{"compound": "La2TiAu4O2", "space_group": "I4/mmm, #139", "method": "r2SCAN meta-GGA", "density [g/cm³]": 11.43, "energy above competing phases [meV/atom]": 96, "cohesive energy [eV/atom]": 5.23, "states at Fermi level [per eV per atom]": 0.42}
{"compound": "In2HfO5", "space_group": "P-1, #2", "method": "r2SCAN meta-GGA", "density [g/cm³]": 8.07, "energy above competing phases [meV/atom]": 68, "cohesive energy [eV/atom]": 5.69}